DFT results

rev-vdW-DF2 run on step AlH(CH3)2* + CuI* → AlH(CH3)2I* + Cu* on θ-CuAl2(101) terminated by Al/Cu finished: transition-state Cu–I bond length for the bond being broken = 2.73 Å, Al-I bond length in the transition state (forming bond) = 3.02 Å, ν_imag of the transition state (magnitude, slab frozen) = 10 cm⁻¹, Bader charge on the adsorbate in the transition state (net) = -1.50 e, ZPE(TS) − ZPE(reactant state) = -0.01 eV